## CaGa2O4 in Pna21
HSE06+D3 results
ion-clamped dielectric constant: 3.14

## scheelite-type CaMoO4, r2SCAN-D4 optimized structure
r2SCAN results
ion-clamped dielectric constant: 3.78

## orthorhombic perovskite BaZrS3
PBE0 results
ion-clamped dielectric constant: 7.38

## orthorhombic CuGeO3 in No. 51, r2SCAN+U+rVV10 relaxed structure
r²SCAN+U+rVV10 with independent particles and HSE06's gap results
ion-clamped dielectric constant: 3.56
measured: electronic permittivity = 3 (along y, axis labelled y in source)